DFT results

At the PW91 level, a neutral missing magnesium atom (v$_\text{Mg}$) in magnesite (magnesium carbonate) (40-atom supercell, referenced to the pure elements) shows a ΔE$_{f}$ of 9.16 eV.
At the HSE06@PBE level, a (0 1 0)-oriented monoclinic gallium(III) sulfide surface (film 13.1 angstroms in thickness) shows an EA of 4.13 eV.
At the PBEsol level, As2 Eu1 Rh2 [I4/mmm] shows a density of states within about 0.2 eV of the Fermi energy of 0.910 states/eV per atom, a spin polarization ratio near the Fermi energy of 22.92 % and a maximum spin magnetic moment on a single atom of 6.504 μ_B.
According to PBEsol+D3, neutral interstitial chlorine (Cl$_\text{i}$) in Cl3 La2 N1 [Ibam] (24-atom supercell, referenced to the pure elements) (remark: doubtful: it includes the strain energy of another functional's geometry) has a ΔE$_{f}$ of 0.03 eV.
At the PBE level, Ta substituting for Mo (next to 6 Mo and 2 W) in WMo4 [C2/m] (3.57% Ta) shows a density of states within about 0.4 eV of the Fermi energy of 0.594 states/eV per atom.
According to r2SCAN+rVV10, an antimony-for-tellurium substitution (Sb$_\text{Te}$) in C1 Te2 Ti2 [I4/mmm] (site fraction 1/10) has a density of states within about 0.4 eV of the Fermi energy of 0.635 states/eV per atom.
At the LAK level, a 2D sheet of 3R-molybdenum disulfide [R3m] (1-layer) shows a theoretical smallest direct gap of 1.861 eV.
According to PBE, Au1 Co1 Sb4 [P2/m] has a density of states within about 0.2 eV of the Fermi energy of 0.420 states/eV per atom.
At the r2SCAN level, Si5C3Ge2 [Cm] (remark: doubtful: it includes the strain energy of another functional's geometry) shows an E$_{form}$ of 0.15 eV per atom.
According to PBEsol, a tin-for-arsenic substitution (Sn$_\text{As}$) in gallium arsenide (site fraction 1/16) has a lattice parameter a of 5.717 Å, an average bond length at the dopant site (4 nearest neighbors) of 2.564 Å and a per-atom volume change ΔV/V$_{0}$ of 1.462 %.
According to PBEsol, Cs2AgInBrCl5 [I4mm] has a CBM effective mass of 0.24 m_0.
At the PET-OMat-S+D3(BJ) (machine-learned potential) level, Al1 B2 Ga1 N4 [Cm] (remark: without LO-TO splitting) shows a highest optical phonon frequency at Γ of 1016 1/cm.
According to PBE, a (10$\bar{1}$0)-oriented anti-CdI2-type dititanium oxide surface (film 12.8 angstroms in thickness) (remark: doubtful: it includes the strain energy of another functional's geometry) has a surface energy σ of 2.63 J/m².
According to PBE, a (11$\bar{2}$0)-oriented Co1 Fe1 surface [P$\bar{6}$m2] (film 8.6 angstroms in thickness) (remark: doubtful) has a surface energy σ of 3.39 J/m².
According to PET-OMat-S (machine-learned potential), ordered Zn$_{0.75}$Cd$_{0.25}$S [P$\bar{4}$3m] has an atomic volume of 21.6 Å³/atom.
According to PBEsol, Ga substituting for Zn (site 3 of 3) in MgZnO2 [C2] (1 in 9) has a substitution energy of -0.03 eV.